Computed values

Task: estimate the r²SCAN result for Ba2Ir3O8 in R-3m, #166.
Answer: elongation of the crystal's equilibrium form 1, flatness of the equilibrium crystal shape 1.37, mean surface energy of the equilibrium morphology 0.799 J m-2, E_form (5 nm NP) -1.446 eV atom⁻¹ and sphericity of the equilibrium crystal shape 0.92

Task: estimate the r2SCAN+rVV10 result for Cu2HgIn2S5 in Cm, #8.
Answer: elongation of the crystal's equilibrium form 1.08, flatness of the equilibrium crystal shape 1.147, mean surface energy of the equilibrium morphology 0.62 J m-2, E_form (5 nm NP) -0.431 eV atom⁻¹ and sphericity of the equilibrium crystal shape 0.93

Task: estimate the r2SCAN+rVV10 result for Th4Ge3Se in I4/mmm, #139.
Answer: elongation of the crystal's equilibrium form 1.03, flatness of the equilibrium crystal shape 1, mean surface energy of the equilibrium morphology 1.10 J m-2, E_form (5 nm NP) -0.906 eV atom⁻¹, sphericity of the equilibrium crystal shape 0.82 and {001} Wulff area fraction 29.8 %

Task: estimate the r²SCAN result for MgSn(AsO4)2 in C2/m (remark: with most of the surface rearranged).
Answer: elongation of the crystal's equilibrium form 1.08, flatness of the equilibrium crystal shape 1.66, proportion of the equilibrium particle surface occupied by the dominant facet type 42 %, mean surface energy of the equilibrium morphology 0.82 J m-2, E_form (5 nm NP) -1.676 eV atom⁻¹ and sphericity of the equilibrium crystal shape 0.855

Q: What does r²SCAN give for Zr4Co2N in Fd-3m, #227?
A: The elongation of the crystal's equilibrium form is 1, the flatness of the equilibrium crystal shape is 1, the mean surface energy of the equilibrium morphology is 2.108 J m-2, the E_form (5 nm NP) is -0.464 eV atom⁻¹ and the sphericity of the equilibrium crystal shape is 0.98.

Task: estimate the r²SCAN result for Sc5As3 in Pnma, #62.
Answer: elongation of the crystal's equilibrium form 1.05, flatness of the equilibrium crystal shape 1.02, proportion of the equilibrium particle surface occupied by the dominant facet type 30 %, mean surface energy of the equilibrium morphology 1.231 J m-2, E_form (5 nm NP) -1.053 eV atom⁻¹ and sphericity of the equilibrium crystal shape 0.95

Task: estimate the r2SCAN+rVV10 result for eta-Hf3N2.
Answer: elongation of the crystal's equilibrium form 1.08, flatness of the equilibrium crystal shape 1, proportion of the equilibrium particle surface occupied by the dominant facet type 85 %, mean surface energy of the equilibrium morphology 2.192 J m-2, E_form (5 nm NP) -1.414 eV atom⁻¹ and sphericity of the equilibrium crystal shape 0.85

Task: estimate the r²SCAN result for Ba2Ta2O7 in Cmcm, #63.
Answer: elongation of the crystal's equilibrium form 1.26, flatness of the equilibrium crystal shape 1.96, proportion of the equilibrium particle surface occupied by the dominant facet type 51 %, mean surface energy of the equilibrium morphology 0.64 J m-2, E_form (5 nm NP) -3.205 eV atom⁻¹ and sphericity of the equilibrium crystal shape 0.80

Task: estimate the r²SCAN result for Ir3Ag7 in Cmmm, #65 (remark: with most of the surface rearranged).
Answer: elongation of the crystal's equilibrium form 1.047, flatness of the equilibrium crystal shape 1.04, proportion of the equilibrium particle surface occupied by the dominant facet type 30 %, mean surface energy of the equilibrium morphology 1.17 J m-2, E_form (5 nm NP) 0.549 eV atom⁻¹ and sphericity of the equilibrium crystal shape 0.96

Q: What does r²SCAN give for MgIn2GeN4 in I-42m, #121?
A: The elongation of the crystal's equilibrium form is 1, the flatness of the equilibrium crystal shape is 1, the proportion of the equilibrium particle surface occupied by the dominant facet type is 64 %, the mean surface energy of the equilibrium morphology is 1.73 J m-2, the E_form (5 nm NP) is -0.182 eV atom⁻¹ and the sphericity of the equilibrium crystal shape is 0.91.

Q: What does r²SCAN give for Sc2TiPt3 in Immm, #71?
A: The elongation of the crystal's equilibrium form is 1.13, the flatness of the equilibrium crystal shape is 1.097, the proportion of the equilibrium particle surface occupied by the dominant facet type is 38 %, the mean surface energy of the equilibrium morphology is 1.55 J m-2, the E_form (5 nm NP) is -1.004 eV atom⁻¹ and the sphericity of the equilibrium crystal shape is 0.92.

Q: What does r²SCAN give for Ti2PdCu2 in P4/nmm, #129?
A: The elongation of the crystal's equilibrium form is 1.07, the flatness of the equilibrium crystal shape is 1, the proportion of the equilibrium particle surface occupied by the dominant facet type is 31.6 %, the mean surface energy of the equilibrium morphology is 2.04 J m-2, the E_form (5 nm NP) is -0.088 eV atom⁻¹ and the sphericity of the equilibrium crystal shape is 0.95.

Task: estimate the r²SCAN result for strontium yttrate in Pnma, #62.
Answer: elongation of the crystal's equilibrium form 1.07, flatness of the equilibrium crystal shape 1.156, proportion of the equilibrium particle surface occupied by the dominant facet type 27 %, mean surface energy of the equilibrium morphology 1.23 J m-2, E_form (5 nm NP) -3.482 eV atom⁻¹ and sphericity of the equilibrium crystal shape 0.93

Q: What does r²SCAN give for Hf4GaSi in P4/mcc, #124?
A: The elongation of the crystal's equilibrium form is 1, the flatness of the equilibrium crystal shape is 1.03, the mean surface energy of the equilibrium morphology is 2.131 J m-2, the E_form (5 nm NP) is -0.312 eV atom⁻¹ and the sphericity of the equilibrium crystal shape is 0.96.

Task: estimate the r2SCAN+rVV10 result for CuTiF6 in P-1.
Answer: elongation of the crystal's equilibrium form 1.113, flatness of the equilibrium crystal shape 1.07, proportion of the equilibrium particle surface occupied by the dominant facet type 32 %, mean surface energy of the equilibrium morphology 0.36 J m-2, E_form (5 nm NP) -2.962 eV atom⁻¹ and sphericity of the equilibrium crystal shape 0.85

Task: estimate the r²SCAN result for Y6MnBi2 in P-62m, #189.
Answer: elongation of the crystal's equilibrium form 1.2, flatness of the equilibrium crystal shape 1, proportion of the equilibrium particle surface occupied by the dominant facet type 40 %, mean surface energy of the equilibrium morphology 0.97 J m-2, E_form (5 nm NP) -0.356 eV atom⁻¹ and sphericity of the equilibrium crystal shape 0.95

Task: estimate the r2SCAN+rVV10 result for ScNiSi3 in Cmmm, #65.
Answer: elongation of the crystal's equilibrium form 1.2, flatness of the equilibrium crystal shape 1.056, mean surface energy of the equilibrium morphology 1.77 J m-2, E_form (5 nm NP) -0.438 eV atom⁻¹ and sphericity of the equilibrium crystal shape 0.92

Q: What does r²SCAN give for Sc2Si in Pnma?
A: The elongation of the crystal's equilibrium form is 1.1, the flatness of the equilibrium crystal shape is 1.016, the proportion of the equilibrium particle surface occupied by the dominant facet type is 32 %, the mean surface energy of the equilibrium morphology is 1.33 J m-2, the E_form (5 nm NP) is -0.448 eV atom⁻¹ and the sphericity of the equilibrium crystal shape is 0.96.

Task: estimate the r²SCAN result for orthorhombic perovskite lanthanum vanadium trioxide.
Answer: elongation of the crystal's equilibrium form 1.03, flatness of the equilibrium crystal shape 1.03, mean surface energy of the equilibrium morphology 1.331 J m-2, E_form (5 nm NP) -3.159 eV atom⁻¹ and sphericity of the equilibrium crystal shape 0.92

Task: estimate the r2SCAN+rVV10 result for CeCu4Al8 in I4/mmm, #139.
Answer: elongation of the crystal's equilibrium form 1.04, flatness of the equilibrium crystal shape 1, proportion of the equilibrium particle surface occupied by the dominant facet type 31 %, mean surface energy of the equilibrium morphology 1.43 J m-2, E_form (5 nm NP) -0.159 eV atom⁻¹ and sphericity of the equilibrium crystal shape 0.96

Task: estimate the r2SCAN+rVV10 result for RbIn4 in I4/mmm, #139.
Answer: elongation of the crystal's equilibrium form 1.12, flatness of the equilibrium crystal shape 1, proportion of the equilibrium particle surface occupied by the dominant facet type 40 %, mean surface energy of the equilibrium morphology 0.60 J m-2, E_form (5 nm NP) -0.095 eV atom⁻¹ and sphericity of the equilibrium crystal shape 0.96

Q: What does r²SCAN give for HfRh3B in Pm-3m, #221?
A: The elongation of the crystal's equilibrium form is 1, the flatness of the equilibrium crystal shape is 1, the mean surface energy of the equilibrium morphology is 2.309 J m-2, the E_form (5 nm NP) is -0.576 eV atom⁻¹ and the sphericity of the equilibrium crystal shape is 0.98.

Task: estimate the r²SCAN result for Hf3AsN in Cmcm, #63.
Answer: elongation of the crystal's equilibrium form 1.32, flatness of the equilibrium crystal shape 1.03, proportion of the equilibrium particle surface occupied by the dominant facet type 53 %, mean surface energy of the equilibrium morphology 1.68 J m-2, E_form (5 nm NP) -1.108 eV atom⁻¹ and sphericity of the equilibrium crystal shape 0.90

Task: estimate the r2SCAN+rVV10 result for Li6AuTl in R-3m, #166.
Answer: elongation of the crystal's equilibrium form 1.13, flatness of the equilibrium crystal shape 1, proportion of the equilibrium particle surface occupied by the dominant facet type 42 %, mean surface energy of the equilibrium morphology 0.684 J m-2, E_form (5 nm NP) -0.203 eV atom⁻¹ and sphericity of the equilibrium crystal shape 0.95